Ga2PdY3Mg3 in P31m, no. 157, Ca replacing Y (CaY), substituted fraction x = 1/9; AM05 (remark: doubtful: it includes the strain energy of another functional's geometry); substitution energy: 0.67 eV
Fe3Y2Si in P6_3/mmc, no. 194, Gd replacing Y (GdY), substituted fraction x = 1/12; PET-OMat-S (machine-learned potential); substitution energy: 0.11 eV